{"formula": "In3GaP3Sb", "sg": "Pm", "xc": "PBEsol", "formation energy from the elements [eV/atom]": -0.14}
{"formula": "ScIn3C3", "sg": "P63/mmc, no. 194", "xc": "PET-OMat-S (machine-learned potential)", "formation energy from the elements [eV/atom]": 0.54}